{"compound": "holmium iridium silicide (HoIrSi2)", "space_group": "Cmcm", "system": "(110) slab", "method": "r²SCAN", "WF [eV]": 3.46}
{"compound": "Fe2Pd intermetallic", "space_group": "Fd-3m", "system": "(210) slab", "method": "r²SCAN", "WF [eV]": 4.17}
{"compound": "Ho2FeAl3", "space_group": "R-3m", "system": "(11-20) surface", "method": "r2SCAN+rVV10", "WF [eV]": 3.99}
{"compound": "scandium magnesium nitride (Sc6Mg2N)", "space_group": "Fm-3m", "system": "(110) slab", "method": "r²SCAN", "WF [eV]": 3.46}